HSE06-D3(BJ)//r²SCAN+rVV10 predicts that the etch step (*O)(*Si)(*SiH)SiH + HCl(g) → (*O)(*Si)SiHCl + *SiH2 (HCl breaking the Si-Si dimer bond; O inserted in one of its back bonds) on Si(100)-(2×1), with one H on each dimer atom (1.18 nm² cell) (remark: not checked against measurements) has a binding energy of the reactant on the surface before reaction (negative if bound) of -0.34 eV and a reaction energy relative to the separated reactants of -1.25 eV.

rev-vdW-DF2//r²SCAN+rVV10 predicts that the reaction OH* + EtSH → SEt* + H2O (surface group's replacement) on alpha-cristobalite SiO$_2$ (101) surface, single silanol coverage 4.9 /nm² (periodic surface cell, 1.63 nm²) (remark: not checked against measurements) has a pre-reaction adsorption energy, negative when bound of -0.60 eV, a reaction energy ΔE, separated reactants → separated products of 0.37 eV, a reaction energy at the most stable site found, from separated reactants to separated products of 0.31 eV, a reaction energy from separated reactants to adsorbed products, before desorption of -0.13 eV and an energy of desorption of the gaseous product of 0.50 eV.

rev-vdW-DF2//r²SCAN+rVV10 gives the reaction Si3H8(g) + H* → Si2H5* + SiH4(g) (exchange with a surface group; the molecule's Si atom gives one of its own H atoms to the leaving group, and takes the surface's) at a surface Ge atom next to Si on H-terminated Si(001)-(2×1) (periodic surface cell, 2.36 nm²) (remark: not checked against measurements) a pre-reaction adsorption energy, negative when bound of -0.44 eV, a reaction energy ΔE, separated reactants → separated products of -0.54 eV, a reaction energy from separated reactants to adsorbed products, before desorption of -0.74 eV and an energy of desorption of the gaseous product of 0.20 eV.